DFT results

Y2Sc2AlN5 (No. 160), +2% uniaxial strain along [1-100], other dimensions held by PET-OMAD-S+D3(BJ) (machine-learned potential) → energy relative to the unstrained cell 5.102 meV/atom, uniaxial stress, positive in tension 6.960 GPa
Sc6CoNi3Zn2 (I4mm), -0.8% biaxial strain in the (001) plane by MACE-MPA-0 (machine-learned potential) → energy relative to the unstrained cell 1.015 meV/atom, mean in-plane stress, positive in tension -1.218 GPa
Rb2In2PbSn (P4mm), +5.4% shear strain between [001] and [110] by HSE06 → energy relative to the unstrained cell 2.372 meV/atom, shear stress 0.393 GPa
In2O3 (No. 12), +1.5% uniaxial strain along [100] by r2SCAN+D4 → energy relative to the unstrained cell 0.948 meV/atom, uniaxial stress, positive in tension 1.660 GPa